Cr segregant at the Ta-terminated Cu(111)/WC-type TaN(0001) coincidence interface, solute coverage 1 atom per 0.66 nm², 4:3 coincidence cell, 30° rotation, TaN strained -0.6% and -0.6% / DFT (PBEsol) (remark: the same calculation in r2SCAN missed its lab check; an idealized interface, with no sites tried inside the TaN; the conductor would break within itself first) / Rice-Wang change in work of separation per solute atom, solute on the TaN fracture surface (negative if embrittling): 0.42 eV